DFT results

gaseous SiCl(NMe2), name: chloro(dimethylamido)silicon / binary-encounter-Bethe (BEB) theory on Hartree-Fock orbitals with an ωB97M-V threshold (remark: not checked against measurements) / Maxwellian-averaged ionization rate coefficient at an electron temperature of 2 eV: 4.3e-16 m³/s / Maxwellian-averaged ionization rate coefficient at an electron temperature of 3 eV: 3.2e-15 m³/s / Maxwellian-averaged ionization rate coefficient at an electron temperature of 5 eV: 2e-14 m³/s / Maxwellian-averaged ionization rate coefficient at an electron temperature of 10 eV: 9.9e-14 m³/s
non-crystalline InGaZnO4 formed by cooling at 3 kelvin per picosecond, In atom (neighbours O at 2.08, 2.22, 2.29, 2.38 and 2.39 Å; H at 1.79 Å; nearest metal Ga at 3.02 Å; 1.79 Å from the defect) at interstitial H (charge -1; as H on metal; nearest metals In at 1.8 Å, Ga at 2.1 Å, Ga at 2.6 Å, Ga at 2.8 Å and Ga at 2.8 Å) / LAK ΔSCF on r2SCAN geometries (remark: not checked against measurements; a learned potential made the glass; usually not the lowest form at this charge; includes a lasting rearrangement of the glass; without the cell's charged background, about 0.2 eV higher per unit of positive charge) / ΔE_B(In 3d) with respect to the pristine-film In average: 0.09 eV
monoclinic hafnium oxide (P21/c, #14), interstitial B atom, spin state with total moment 0 μB for defect charge -1 and 1 μB for defect charge -2 / HSE06 (remark: one charge is never the lowest (negative U); from an extrapolated curve; such values missed their lab check) / Franck–Condon shift d_FC in charge state -2, from the geometry of charge state -1: 1.39 eV / Huang–Rhys factor S for relaxation in charge state -2 from the geometry of charge state -1: 37
bare NiAl (110) substrate, surface Al atom (bonded to 6 Ni and 4 Al, and to O of the adsorbate; 0.1 Å above the adsorbate-free surface's top heavy atom; one of 2 alike) beside intact adsorbed HCHO, adsorbed at an areal density of 1.08/nm² / RPBE ΔSCF on r2SCAN+rVV10 geometries (remark: its lab check passed, but had no case like this; its calibration, in a metal, may not carry over) / Al 2p3/2 XPS peak position on a Fermi-referenced binding-energy scale calibrated with one measured line: 72.87 eV
gas-phase reaction ReEt(CO)5 → ReEt(CO)4 + CO / PBE0-D3(BJ) / r(Re-C), leaving ligand, reactant geometry: 1.991 angstrom / summed Wiberg-Mayer bond order to the departing ligand: 0.81 / relaxed stretching force constant of the bond being broken: 266 N/m / total Bader charge of the departing ligand in the reactant complex: -0.18 e / vertical bond dissociation energy, electronic energy only: 227 kJ/mol
(0001) surface of β-Si3N4 covered by 6.0 NH2 and 6.0 NH per nm², reaction N-H* + B2H6 → N-B2H5* + H2 (first ligand exchange), 1.50 nm² supercell / rev-vdW-DF2//r2SCAN+rVV10 (remark: not checked against measurements; other bonds change too) / net reaction energy including product desorption, from separated reactants to separated products: -0.76 eV / energy change from separated reactants to products still adsorbed on the surface: -0.82 eV / desorption energy of the gaseous product: 0.06 eV
the reaction Ru(CH2CHCHCH2)(CO)2* → Ru(CH2CHCHCH2)(CO)* + CO* on Ru(0001) / RPBE//rev-vdW-DF2 / activation energy (E_a) relative to the adsorbed reactant state: 0.17 eV
amorphous Al2SiO5, reaction Si-O + NH3 → Si-NH2 + H-O of one molecule with one Si-O bond, mean over 3 typical bonds / r2SCAN on r2SCAN+rVV10 geometries (remark: barely checked against measurements; a learned potential made the glass; probably about 0.2 eV too low, to judge by coupled cluster on molecules; the search is unsure in glasses with a metal; at some sites the attacked bond doesn't fully break; includes the molecule's move from another atom, where it may react more easily; at some sites a higher saddle may lie on the way) / reaction barrier measured from the molecule's most stable state beside the bond: 2.54 eV
B20 cobalt monosilicide (P213, #198), B-for-Si substitution / PBEsol (remark: not checked against measurements) / formation energy change ΔE_form for a -1.5% hydrostatic change in cell volume: -113 meV / formation energy change ΔE_form for a +1.5% hydrostatic change in cell volume: 106 meV / formation energy relative to the unstrained crystal at -2% biaxial strain in the (001) plane: -215 meV / formation energy relative to the unstrained crystal at +2% biaxial strain in the (001) plane: 140 meV / change in defect formation energy at -1% strain under uniaxial stress along [100]: -36 meV / change in defect formation energy at +1% strain under uniaxial stress along [100]: 28 meV
the reaction Mo((CH3)3CN)2* → Mo((CH3)3CN)* + (CH3)3CN* on Mo(111) / optB88-vdW//rev-vdW-DF2 (remark: the same calculation in rev-vdW-DF2 missed its lab check) / activation energy (E_a) relative to the adsorbed reactant state: 1.25 eV
reaction IrCp(CO)2(g) + SiHCl3(g) + 3/2 H2(g) → IrSi(s) + CpH(g) + 2 CO(g) + 3 HCl(g) / ωB97M-V with measured sublimation enthalpies and rev-vdW-DF2's formation energy of the solid (remark: this method missed its lab check) / 298 K reaction enthalpy: 1.67 eV
CH2CHC surface species on tetragonal MoSi2(110) with Mo and Si in the outermost layer / rev-vdW-DF2 / minimum adsorbate–surface C–Si distance: 1.88 angstrom / minimum adsorbate–surface C–Mo distance: 2.31 angstrom / longest intra-adsorbate C-C bond length: 1.43 angstrom / maximum C–H bond distance in the adsorbate: 1.10 angstrom
gas-phase dissociative ionization e⁻ + GeCl3(Me-amd) → GeCl2(Me-amd) + Cl⁺ + 2 e⁻, Me-amd: N,N'-dimethylacetamidinato / B2GP-PLYP-D3(BJ)//ωB97X-D3(BJ) (remark: not checked against measurements) / thermochemical reaction threshold ΔE(0 K): 16.65 eV
gas-phase dissociative electron attachment e⁻ + BiMe3 → BiMe2⁻ + CH3 / r2SCAN-D4//ωB97X-D3(BJ) (remark: not checked against measurements) / thermochemical reaction threshold ΔE(0 K): 1.17 eV
AlN (10-10) surface, NH2:Al = 1:1 and H:N = 1:1 in the top layer, NH2 on Al and H on N, reaction N-AlMe(OiPr)* + H → N-Al(OiPr)(CH2)* + H2 (hydrogen abstraction by a radical; following N-H* + AlMe2(OiPr) → N-AlMe(OiPr)* + CH4; the grafted Al is bonded to one N and one NH2 of the surface), 0.93 nm² supercell / ωB97M-V//r2SCAN+rVV10 (remark: not checked against measurements) / E_ads before reaction (negative = bound): -0.04 eV / net reaction energy including product desorption, from separated reactants to separated products: -0.15 eV / energy change from separated reactants to products still adsorbed on the surface: -0.22 eV / desorption energy of the gaseous product: 0.06 eV
zincblende indium phosphide, vacancy–vacancy defect pair (V_{In}–V_{P}), charge +1, spin 1/2, about Cs symmetry, nucleus: In with 4 P at 2.53 to 2.58 Å, 2.55 Å from the atom with the most spin, mean of 2 alike / DD-PBE0 on HSE06 geometries (remark: the isotropic part lacks core polarization) / ¹¹⁵In isotropic hyperfine constant: -98.3 MHz / anisotropic ¹¹⁵In hyperfine interaction constant b (A∥ = a + 2b): 4.28 MHz
the aqueous conversion of [Cu(C3H6NO2)(H2O)] (linear, singlet, ligand bound by 1 amine N) to [Cu(C3H6NO2)(H2O)3] (tetrahedral, singlet, ligand bound by 1 amine N), balanced by liquid water; ligand, in any protonation state: β-alaninate / ωB97M-V/SMD//B3LYP-D4 with 12 explicit outer waters and a learned potential's vibrations (remark: not checked against measurements; unsure by about 10 kJ/mol) / Gibbs energy change under standard-state conditions at 25 °C: 13.0 kJ/mol
borophosphosilicate glass with a 3:2:14 molar ratio of boron to phosphorus to silicon (model composition Si28B6P4O75), reaction Si-O + H2O → Si-OH + H-O of one molecule with one Si-O bond, representative scissile bond of 1.61 Å, attacked Si center 4-fold coordinated by O, departing O 2-fold by Si with a bond angle of 144° / rev-vdW-DF2 on r2SCAN+rVV10 geometries (remark: barely checked against measurements; the glass is a bond-switching model; other bonds change too; probably about 0.2 eV too low, to judge by coupled cluster on molecules; includes the molecule's move from another atom, where it may react more easily) / reaction barrier measured from the molecule's most stable state beside the bond: 1.94 eV
atomic B adsorbed on Al-terminated RuAl(100) / rev-vdW-DF2 / net QTAIM charge on the adsorbate: -2.22 e / ΔΦ upon adsorption (1 adsorbate per 1.07 nm²): 0.62 eV / upper end of the adsorbate's harmonic vibrational spectrum: 500 cm^-1
the gas-phase reaction Al(dmap)Cl2 → Al(dmap)Cl + Cl, dmap: 1-dimethylamino-2-propoxide / optB88-vdW//PBE0-D3(BJ) (remark: not checked against measurements) / reaction enthalpy Δ_rH at T = 298 K: 502.4 kJ/mol
a free-standing (112) film of 5 cation layers cut from tetragonal (P42/nmc) ZrO2, indexed on a 3.6 × 3.6 × 5.2 Å cell, bare, held to its symmetry / r2SCAN+rVV10 (remark: not checked against measurements; keeps its phase only while its symmetry is held) / mean bond length of surface oxygen with 3 cation neighbours: 2.20 angstrom / average Bader charge on surface O atoms bonded to 3 cations: -1.31 e
indium gallium oxide (amorphous, 3 In per 1 Ga), O atom (bonded to 4 In; 2.20 Å from the defect) at interstitial H (charge -1; as H on metal; nearest metals In at 1.8 Å, In at 2.2 Å, In at 2.5 Å, In at 3.0 Å and In at 3.1 Å) / LAK on r2SCAN geometries (remark: such values missed their lab check; a learned potential made the glass; usually not the lowest form at this charge) / ¹⁷O NMR quadrupolar coupling parameter C_Q: -2.03 MHz
bare W(110) surface, reaction Mo(cht)(CO)3 → C10H7MoO3* + H* (by C-H scission; Mo(cht)(CO)3 = tricarbonyl(cycloheptatriene)molybdenum) at a full inhibitor layer of 3-hexyne (bound by hexyne → C6H9* + ½ H2; 3.4 per nm²), surface cell area 1.48 nm² / optB88-vdW//r2SCAN+rVV10 (remark: not checked against measurements; the top may be a constrained point on the way into the layer) / transition-state energy relative to the separated reactants: 2.96 eV / increase in TS energy caused by the inhibitor, relative to the uninhibited surface, each at its best site: 7.67 eV
α-quartz SiO2 (P3221), C on O's site next to S on O's site, charge 0, atom: C with 1 S at 1.78 Å and 2 Si at 1.79 Å, part of the defect / r2SCAN ΔSCF (remark: such values missed their lab check) / C 1s XPS chemical shift vs. C on the Si site (q = 0): -9.28 eV / initial-state component of the C 1s XPS chemical shift, referenced to carbon substituting for silicon in the 0 charge state: -8.00 eV / final-state screening term in ΔE_B(C 1s) relative to C_Si(q = 0): -1.28 eV
Cu (Fm-3m), Ag-F pair (Ag on Cu's site and F on Cu's site), 108-site supercell, 2.80 Å apart, on lattice sites 2.53 Å apart, sharing no host neighbours / r2SCAN / change in relaxation volume upon pair formation: -0.4 Å³ / max. displacement of a matrix atom: 0.12 angstrom / Bader charge on Ag: -0.10 e / minimum Ag-Cu distance: 2.58 angstrom / off-centre shift of silver relative to its lattice site: 0.11 angstrom / Bader charge on F: -0.75 e
gaseous SiCl2(OH), name: dichloro(hydroxo)silicon / CCSD(T)//ωB97X-D3(BJ) (remark: not checked against measurements) / vertical IE: 8.86 eV / ionization energy (adiabatic): 7.48 eV / EA_vert: 1.47 eV / adiabatic electron affinity E_ea: 2.57 eV / vertical photodetachment energy of the anion: 3.63 eV
Gd-doped polar orthorhombic Hf0.5Zr0.5O2 (Pca2₁) with Gd on 6.25% of cation sites and charge-compensating vacancies on 1.56% of O sites, (111) film, in-plane biaxial strain -1%, a single quasi-random Hf15Zr15Gd2O63 configuration / r2SCAN+rVV10 / effective coordination of Gd atoms: 6.4 / average bond distance of Gd to its bonded neighbors: 2.286 angstrom / effective coordination of Hf atoms: 6.7 / average bond distance of Hf to its bonded neighbors: 2.125 angstrom / effective coordination of Zr atoms: 6.6 / average bond distance of Zr to its bonded neighbors: 2.136 angstrom
amorphous mixed oxide of indium, gallium and zinc in the atomic proportions 2:1:1, O atom (bonded to 2 In and 2 Zn; 2.94 Å from the defect) at an O vacancy (charge 0; the missing O was bonded to 4 In; nearest metals In at 1.9 Å, In at 2.2 Å, In at 2.6 Å, In at 2.7 Å and Zn at 3.2 Å) / LAK on r2SCAN geometries (remark: such values missed their lab check; a learned potential made the glass) / ¹⁷O NMR quadrupolar coupling parameter C_Q: 2.82 MHz
a-Al2O3 (7.2 F/nm²), reacted MoF6 (turned into F6MoO (with O from the slab, on Al)), adsorbed at an areal density of 0.90/nm² / r2SCAN on r2SCAN+rVV10 geometries (remark: one small patch, and a learned potential made the glass; the surface is metastable, as it has a lower form; other products may be lower) / adsorption-induced vacuum level shift ΔE_vac (relative to the surface without adsorbate): 0.16 eV
SiBrN(CH3)2(ads) → N(CH3)2(ads) + SiBr(ads) on TaSi2(10-12) with Si termination / rev-vdW-DF2 / d_TS(N-Si), breaking bond: 2.50 angstrom / absolute value of the transition-state imaginary frequency, frozen slab: 100 cm^-1 / net atomic Bader charges summed over the adsorbate in the transition state: -0.83 e / ZPE correction to the forward barrier: -0.04 eV
a-Al2O3/a-InGa3Zn2O8 interface with a nearby oxygen vacancy, site with 2 Ga and 2 Zn neighbors in amorphous InGa3Zn2O8, 2.4 Å away from interface 1 / HSE06 (remark: one site in one model; shallow levels aren't counted; includes a wider rearrangement of the stack; a lower structure may be missing) / lowest-formation-energy charge state with the Fermi level at the valence band edge of amorphous InGa3Zn2O8: 2 e / most stable charge state when E_F lies at the CBM of a-InGa3Zn2O8: 0.00 e
reaction Al(CH3CH(CH2)CH3)2(N(CH3)2)* → Al(CH3CH(CH2)CH3)(N(CH3)2)* + CH3CH(CH2)CH3* on Al-terminated Al3Ta(110) / harmonic transition-state theory on r2SCAN+rVV10//rev-vdW-DF2 (remark: the same calculation in rev-vdW-DF2 missed its lab check on barriers; the saddle is mainly another motion than the bond's breaking) / log10 k_fwd (s⁻¹) at 200 °C: 10.9 / log10 k_fwd (s⁻¹) at 300 °C: 11.2 / log10 k_fwd (s⁻¹) at 400 °C: 11.4 / 300 °C reverse rate constant per site at unit coverages, log10(k/s⁻¹): 10.0 / log10 γ at 300 °C, γ = reaction probability per gas-surface collision: 0.0